r²SCAN run on wurtzite-type Al₀.₆₇Sc₀.₃₃N containing Ge at 12.5% of cation sites and charge-balancing cation vacancies at 4.17% of cation sites, fully relaxed Al₂₄Sc₁₆Ge₆N₄₈ supercell, one special quasi-random structure (remark: the same calculation in r2SCAN+rVV10 missed its lab check) finished: ordinary component of the high-frequency dielectric tensor, E ⊥ c = 5.11, high-frequency relative permittivity ε∞ along c = 5.32
HSE06 run on wurtzite GaN with Gd on 33.3% of the cation sites, stress-free, one quasi-random Ga32Gd16N48 cell (remark: the same calculation in r2SCAN+rVV10 missed its lab check) finished: ordinary component of the high-frequency dielectric tensor, E ⊥ c = 5.78, high-frequency relative permittivity ε∞ along c = 5.82
PBEsol run on wurtzite Al0.67Sc0.33N with Gd on 2.08% of the cation sites, stress-free, one quasi-random Al31Sc16GdN48 cell (remark: the same calculation in r2SCAN+rVV10 missed its lab check) finished: ordinary component of the high-frequency dielectric tensor, E ⊥ c = 5.50, high-frequency relative permittivity ε∞ along c = 5.79
r2SCAN+rVV10 run on wurtzite AlN with La on 33.3% of the cation sites, (0001) film at -3% biaxial strain, one quasi-random Al32La16N48 cell (remark: this method missed its lab check) finished: ordinary component of the high-frequency dielectric tensor, E ⊥ c = 6.06, high-frequency relative permittivity ε∞ along c = 6.16
HSE06 run on wurtzite Al0.75Sc0.25N with Ca on 4.17% of the cation sites and Zr on 4.17% of the cation sites, stress-free, one quasi-random Al32Sc12Zr2Ca2N48 cell (remark: the same calculation in r2SCAN+rVV10 missed its lab check) finished: ordinary component of the high-frequency dielectric tensor, E ⊥ c = 4.77, high-frequency relative permittivity ε∞ along c = 4.98
HSE06 run on magnesium- and hafnium-codoped wurtzite AlN, with 12.5% and 12.5% of cation sites occupied, respectively, fully relaxed Al₃₆Mg₆Hf₆N₄₈ supercell, one special quasi-random structure (remark: the same calculation in r2SCAN+rVV10 missed its lab check) finished: ordinary component of the high-frequency dielectric tensor, E ⊥ c = 4.49, high-frequency relative permittivity ε∞ along c = 4.74
PBEsol run on beryllium- and hafnium-codoped wurtzite AlN, with 12.5% and 12.5% of cation sites occupied, respectively, fully relaxed Al₃₆Be₆Hf₆N₄₈ supercell, one special quasi-random structure (remark: the same calculation in r2SCAN+rVV10 missed its lab check) finished: ordinary component of the high-frequency dielectric tensor, E ⊥ c = 5.14, high-frequency relative permittivity ε∞ along c = 5.45
LDA run on wurtzite Al₀.₇₅Sc₀.₂₅N with substitutional Be (8.33% of cations) and substitutional O (8.33% of anions), fully relaxed Al₃₂Sc₁₂Be₄N₄₄O₄ supercell, one special quasi-random structure (remark: the same calculation in r2SCAN+rVV10 missed its lab check) finished: ordinary component of the high-frequency dielectric tensor, E ⊥ c = 4.99, high-frequency relative permittivity ε∞ along c = 5.28
r²SCAN run on beryllium- and germanium-codoped wurtzite AlN, with 12.5% and 12.5% of cation sites occupied, respectively, fully relaxed Al₃₆Be₆Ge₆N₄₈ supercell, one special quasi-random structure (remark: the same calculation in r2SCAN+rVV10 missed its lab check) finished: ordinary component of the high-frequency dielectric tensor, E ⊥ c = 4.40, high-frequency relative permittivity ε∞ along c = 4.62
r²SCAN run on wurtzite AlN with Mg on 4.17% of the cation sites and Sn on 4.17% of the cation sites, stress-free, one quasi-random Al44Mg2Sn2N48 cell (remark: the same calculation in r2SCAN+rVV10 missed its lab check) finished: ordinary component of the high-frequency dielectric tensor, E ⊥ c = 4.29, high-frequency relative permittivity ε∞ along c = 4.49
LDA run on wurtzite GaN with 33.3% Gd on the cation sublattice, (0001) growth plane, -3% biaxial strain, disorder represented by a single quasi-random Ga₃₂Gd₁₆N₄₈ supercell (remark: the same calculation in r2SCAN+rVV10 missed its lab check) finished: ordinary component of the high-frequency dielectric tensor, E ⊥ c = 6.75, high-frequency relative permittivity ε∞ along c = 6.83
r2SCAN+rVV10 run on calcium- and titanium-codoped wurtzite AlN, with 8.33% and 8.33% of cation sites occupied, respectively, (0001) growth plane, +2% biaxial strain, disorder represented by a single quasi-random Al₄₀Ca₄Ti₄N₄₈ supercell (remark: this method missed its lab check) finished: ordinary component of the high-frequency dielectric tensor, E ⊥ c = 4.77, high-frequency relative permittivity ε∞ along c = 5.03